Calculated properties

- YRh2Ga2(100) in P4/nmm, No. 129, 8.4 Å thick: HSE06 calculated band gap 0.00 eV
- BaSrAgBi in F-43m, (110) surface, 11.5 Å film: HSEsol calculated band gap 0.32 eV
- Y6Bi5Te in C2/m, No. 12: HISS calculated band gap 0.00 eV
- CdHg3Se2Te2(11-20) in R3m, No. 160, 8.9 Å thick: HSE12 calculated band gap 1.70 eV
- ordered Rb0.2K0.8F, (110)-oriented film, ~11 Å thick ({321} of the parent cubic lattice): HSE06 calculated band gap 5.94 eV
- Zr2NbAg, (110)-oriented film, thickness t ≈ 7 Å: HSE12s calculated band gap 0.00 eV
- HfZrCoAs, (100)-oriented film, around 10 Å in thickness, indices relative to the ordered structure's axes, outermost As exchanged for Sb: HSEsol calculated band gap 0.00 eV
- Bi2SbTe(11-20) in R-3m, No. 166, 11.5 Å thick: HSEsol calculated band gap 0.00 eV
- Cs5H4Br(110) in C2/m, No. 12, 13.0 Å thick: BEEF-vdW calculated band gap 1.70 eV
- CoPtCuAl5, (110)-oriented film, thickness t ≈ 8 Å: HSE06 calculated band gap 0.00 eV
- MgCu2SiTe2S2 in Pmn21, No. 31: HSE06 calculated band gap 1.53 eV
- Ru2CoNi(11-20) in R-3m, No. 166, 3.9 Å thick: PBEsol+DMFT calculated band gap 0.00 eV
- MnFe in P-3m1, (10-10) surface, 4.2 Å film: PBEsol+SOC (remark: doubtful) calculated band gap 0.00 eV
- Ti4CuGaN2 in P-6m2, (11-20) surface, 5.9 Å film: r2SCAN calculated band gap 0.00 eV
- NiTa2Se6 in C2/m, No. 12: rVV10 calculated band gap 0.00 eV
- BaAu2 in I41/amd, (100) surface, 8.9 Å film: HSE06 calculated band gap 0.00 eV